First-principles data

Task: estimate the r2SCAN-D4/SMD//B3LYP-D4 result for the aqueous cleavage of the Si-O bond of Si(CH3)2-O in the ring Si(CH3)2O(SiH2O)3 (a cluster model of a low-k organosilicate) by acid hydrolysis with H3O⁺ (3 additional explicit water molecules, 1 M etchant, associative mechanism) (remark: this method missed its lab check; the change with temperature is unreliable; probably too high, as the hydronium must stay beside the bond).
Answer: common logarithm of the transition-state theory (TST) rate per bond per second in 1 molar etchant at 80 °C -4.3 and common logarithm of the transition-state theory (TST) rate per bond per second in 1 molar etchant at 160 °C -2.8

Q: What does DD-r2SCAN give for substitutional osmium on the gallium site (Os_Ga) in AsGa (total magnetization (μB): 1 for q = 0, 2 for q = -1) (remark: the spin is unsure; such values missed their lab check)?
A: The spectral width of the emission at T = 0 K (h⁺ capture, initial q = -1) is 0.11 eV.

Task: estimate the RPBE//rev-vdW-DF2 result for the reaction HCOOH* → CHOH* + O* on Ru(10-15) precovered with 1.8 acac per nm² (1.69 nm² cell, acac: acetylacetonate) (remark: the barrier may be far too high, as the path may not begin at the reactant's lowest pose; the barrier may be too low, as DFT didn't follow the whole path).
Answer: reaction barrier measured from the adsorbed reactant 0.97 eV and reverse activation energy relative to the separately adsorbed products 1.88 eV

Q: What does harmonic transition-state theory on optB88-vdW//rev-vdW-DF2 give for the reaction Sc(MeCp)3* + H* → Sc(MeCp)2* + MeCpH* on Sc/Si-terminated ScSi(010) (axes c < a < b) (MeCpH: 1-methylcyclopentadiene) (remark: the same calculation in rev-vdW-DF2 missed its lab check on barriers; the saddle is only one stage's, and another may be higher; DFT didn't follow the whole path)?
A: The log10 of the reverse reaction rate per site in s⁻¹ at unit coverages and 300 °C is 0.2.

Task: estimate the r2SCAN+rVV10//rev-vdW-DF2 result for the dissociation of adsorbed IrF5 into adsorbed IrF4 and F on Ir(100) (remark: this method puts whole depositions too far uphill).
Answer: reaction energy with each species adsorbed separately -0.47 eV

Q: What does hybrid DFT (HSE06) give for an O vacancy with added 2 H near the interface of HfO2/SiO2 on Si(001) (0.1 Å into the amorphous SiO2 from interface 1, the upper (001) face of Si against SiO2) (remark: one site in one model; not checked against measurements)?
A: The −ΔE for the capture of 2 free H atoms, with q = 0 before and after capture is 4.62 eV, the E_bind (positive = bound) referenced to 2 H atoms in vacuum, EF = EV of Si is 4.62 eV, the Eb(2 H), free-atom reference, positive if bound, EF = E_VBM + Eg/2 of Si is 4.62 eV and the binding energy relative to 2 free H atoms (positive if bound), Fermi level at the CBM of Si is 4.62 eV.

Task: estimate the r2SCAN+rVV10 result for the reaction GaCl3(g) → GaCl2* + Cl* (dissociative adsorption; GaCl2 goes to the As atom and Cl to the Al atom) at two bonded surface atoms (bare Al and bare As) on clean (110) AlAs (periodic cell with a 1.36 nm² cross section) (remark: this method missed its lab check on barriers; other bonds change too; the saddle may be that of another motion).
Answer: reverse barrier height 0.24 eV

Q: What does optB88-vdW//rev-vdW-DF2 give for the reaction H2O* + O* → 2 OH* on Al-terminated D023-ZrAl3(110) (remark: not checked against measurements)?
A: The reaction energy with each species adsorbed separately is -0.86 eV.

Q: What does DD-PBE0 on HSE06 geometries give for the tin–vacancy pair (Sn_C–V_C) in diamond (C) (charge -1, spin 1/2, about C2h symmetry, nucleus: C with 4 C at 1.52 to 1.56 Å, 1.52 Å from the atom with the most spin, mean of 4 alike)?
A: The ¹³C Fermi contact term a is -7.82 MHz, the anisotropic ¹³C HFC A_aniso (A∥ = A_iso + 2A_aniso) is 1.31 MHz and the Voronoi spin population of the atom is 0.004 electrons.

Task: estimate the DD-r2SCAN result for a complex of substitutional aluminum on the hafnium site and substitutional titanium on the hafnium site (Al_Hf–Ti_Hf) in HfO4Zr [Pc, No. 7] (ordered phase of the alloy, minimum-energy defect configuration at each q) (remark: the supercell may bias an open shell's anisotropy; not checked against measurements).
Answer: minimum principal component of the elastic dipole tensor, charge state -2, Fermi level at the valence band maximum (positive for expansion) -6.3 eV, median eigenvalue of Pij for q = -2 and EF = Ev (positive = lattice expansion) -0.7 eV and largest principal value of the elastic dipole tensor in charge state -2 with the Fermi level at the VBM (positive for lattice expansion) 5.6 eV

Q: What does LC-ωPBE-D3(BJ)/SMD//B3LYP-D4 give for the aqueous oxidation of the Si-C bond of Si(OH)2F-CH3 (a cluster model of a low-k organosilicate) by H2SO5 (3 further explicit waters, etchant at 1 mol/L, its parts already together, an alternative to the lowest path found, multistep oxidation) (remark: this method missed its lab check)?
A: The ΔG‡ at 25 °C (maximum rise in G from the reactants or any prior minimum) is 167.5 kJ/mol.

Q: What does DFT (r2SCAN) give for Mg substituting for Al at the Σ3 (112)[1-10] symmetric tilt grain boundary in CsCl-type IrAl (substituting on the most compressed Al site, one solute atom per 0.88 nm²) (remark: not checked against measurements)?
A: The E_seg relative to a substitutional site in bulk IrAl (negative if bound) is 0.25 eV.